RbZr3I4Br2 (space group P-1) | r2SCAN+D3 | density: 5.12 g/cm³ | energy above competing phases: 45 meV/atom
hexagonal BaCuAs (space group P63/mmc) | GGA-PBEsol | density: 6.32 g/cm³ | states at Fermi level: 0.118 per eV per atom
B2 VRu | GGA-PBE | density: 9.28 g/cm³ | energy above competing phases: -12 meV/atom | cohesive energy: 6.30 eV/atom | states at Fermi level: 1.42 per eV per atom
orthorhombic Gd2Be2O4Te (space group C222) | GGA-PBE | density: 6.82 g/cm³ | energy above competing phases: 234 meV/atom | cohesive energy: 5.91 eV/atom
Rb5Ni2Pd3F15 (space group R-3m) | r2SCAN+U | density: 5.13 g/cm³ | energy above competing phases: 1 meV/atom
monoclinic MgCoF5 (space group C2/c) | r2SCAN+U | density: 3.54 g/cm³ | energy above competing phases: 37 meV/atom
monoclinic K2MnI6 (space group P21/c) | r2SCAN+U+rVV10 | density: 4.40 g/cm³
monoclinic Li5Fe3Ga2O10 (space group Pm) | r2SCAN+U | density: 3.85 g/cm³ | energy above competing phases: 21 meV/atom
(Cl2O2)(BrCl)2 (space group C2) | r2SCAN+D3 | density: 2.48 g/cm³
rhombohedral KCdP7 (space group R3) | r²SCAN | density: 2.49 g/cm³ | energy above competing phases: 65 meV/atom | cohesive energy: 3.06 eV/atom
monoclinic vanadium dioxide fluoride (space group Cc) | r²SCAN | density: 3.49 g/cm³ | energy above competing phases: 52 meV/atom | cohesive energy: 5.40 eV/atom
tetragonal NaLi2AsO4 (space group I-42m) | r²SCAN | density: 3.30 g/cm³ | energy above competing phases: 5 meV/atom | cohesive energy: 4.32 eV/atom
rhombohedral potassium lutetium sulfide (space group R-3m) | r2SCAN+rVV10 | density: 4.75 g/cm³ | cohesive energy: 5.07 eV/atom
trigonal Lu2ThO4F2 (space group P-3m1) | r²SCAN | density: 9.47 g/cm³ | energy above competing phases: 38 meV/atom | cohesive energy: 7.17 eV/atom
orthorhombic Tl2PbO2 (space group Pnma) | r2SCAN+rVV10 | density: 9.42 g/cm³ | energy above competing phases: 39 meV/atom | cohesive energy: 3.58 eV/atom
orthorhombic Co6Ga2Se7S2 (space group F222) | r²SCAN | density: 5.07 g/cm³ | energy above competing phases: 23 meV/atom | cohesive energy: 3.85 eV/atom